HSE06 predicts that Ga4InPSb4 in I-4 has a volumetric mass density of 5.411 g/cc, an average distance from each atom to its closest neighbor of 2.546 Å, a lattice parameter a of 9.595 Å, a lattice constant c of 6.079 Å and an average nearest-neighbor distance at the 4-coordinate Ga site of 2.597 Å.

r²SCAN predicts that AlAs2Ga5N4 in P3m1 has a volumetric mass density of 5.294 g/cc, an average distance from each atom to its closest neighbor of 1.986 Å, a lattice parameter a of 3.074 Å, a lattice constant c of 22.28 Å and an average nearest-neighbor distance at the 4-coordinate N site of 1.885 Å.

r²SCAN gives Al5Cu3 in Amm2 a volumetric mass density of 4.812 g/cc, an average distance from each atom to its closest neighbor of 2.547 Å, a lattice parameter a of 2.889 Å, a b-axis lattice constant of 7.506 Å, a lattice constant c of 10.36 Å and an average nearest-neighbor distance at the 12-coordinate Cu site of 2.699 Å.

r²SCAN gives CsLaO8S2 in P-3m1 a volumetric mass density of 3.216 g/cc, an average distance from each atom to its closest neighbor of 1.707 Å, a lattice parameter a of 5.640 Å, a lattice constant c of 8.698 Å and an average nearest-neighbor distance at the 6-coordinate La site of 2.387 Å. In the lab, CsLaO8S2 (monoclinic, P21/c) shows a density of 4.19 g/cm³.

r²SCAN predicts that Ni2SiY2 in Immm has a volumetric mass density of 6.041 g/cc, an average distance from each atom to its closest neighbor of 2.598 Å, a lattice parameter a of 4.024 Å, a b-axis lattice constant of 5.199 Å, a lattice constant c of 8.495 Å and an average nearest-neighbor distance at the 15-coordinate Y site of 3.144 Å.

HSE06 gives MgNa2SiTe4 in I-42m a volumetric mass density of 4.278 g/cc, an average distance from each atom to its closest neighbor of 2.780 Å, a lattice parameter a of 8.199 Å, a lattice constant c of 7.029 Å and a d_avg (Te site to first-shell neighbours) of 2.525 Å.

r²SCAN predicts that SiSn in P63mc has a volumetric mass density of 4.480 g/cc, an average distance from each atom to its closest neighbor of 2.601 Å, a lattice parameter a of 4.247 Å, a lattice constant c of 13.94 Å and an average nearest-neighbor distance at the 4-coordinate Sn site of 2.605 Å.

r²SCAN gives GaIr3Lu2 in R-3m a volumetric mass density of 15.99 g/cc, an average distance from each atom to its closest neighbor of 2.664 Å, a lattice parameter a of 5.492 Å, a lattice constant c of 11.88 Å and an average nearest-neighbor distance at the 16-coordinate Lu site of 3.132 Å.